Simulation summary

Formula; Symmetry; System; Method; Remark; Result
Sr2Ca2SbBiO; I4mm; +2% uniaxial deformation along [001]; HSE06; -; calculated band gap 1.44 eV
TaVPd2; P4mm; -; r2SCAN; without LO-TO splitting; top optical phonon 260 cm⁻¹